With DFT (r2SCAN), we obtain for IrNiSi (P42/mmc) a resistivity ρ at 300 K of 6.2 uOhm cm.

Calculations on wurtzite indium antimonide with PET-OMat-S (machine-learned potential) yield a lowest zone-center optical phonon frequency (negative if imaginary) of 31.08 1/cm.

Calculations on magnesium metasilicate post-perovskite (under +3.38% shear between [010] and [100]) with PET-OMat-S (machine-learned potential) yield a lowest zone-center optical phonon frequency (negative if imaginary) of 189.0 1/cm.

With r²SCAN+D3(BJ), we obtain for Hf2Au3Li (P4mm) a formation energy from the elements of -0.44 eV/atom.

Calculations on kesterite copper zinc germanium sulfide (No. 82) ((100) plane strained biaxially by +3%, remaining dimensions unchanged) with hybrid DFT (HSE06) (remark: without LO-TO splitting) yield a highest optical phonon frequency at Γ of 356 1/cm.

Calculations on intermetallic CoAl2 (No. 123) with PBEsol+DMFT yield a largest paramagnetic-state d-shell local moment at long times of 0.098 μB, a largest equal-time local magnetic moment of any d shell of 1.319 μB and a quasiparticle mass enhancement of 1.207.

With DFT (r2SCAN), we obtain for ordered Sn0.125Ge0.625Si0.25 (No. 82) a formation energy from the elements of 0.03 eV/atom.

Calculations on intermetallic HfPd6Zn (No. 123) with mBEEF yield a N(E) within ~0.2 eV of E_F of 0.755 states/eV per atom.

With PBEsol+DMFT, we obtain for CoTeI (No. 59) a largest paramagnetic-state d-shell local moment at long times of 0.209 μB, a largest equal-time local magnetic moment of any d shell of 1.357 μB and a quasiparticle mass enhancement of 1.540.

With DFT (r2SCAN), we obtain for intermetallic BaPtSn3 (No. 107) (in the BaPtGe3 lattice) a resistivity ρ at 300 K of 14.7 uOhm cm.

With r²SCAN+rVV10+SOC, we obtain for intermetallic PtCu2Al2 (No. 8) a N(E) within ~0.2 eV of E_F of 0.252 states/eV per atom.

Calculations on SnSO (No. 18) with DFT (LDA) yield a N(E) within ~0.4 eV of E_F of 0.098 states/eV per atom.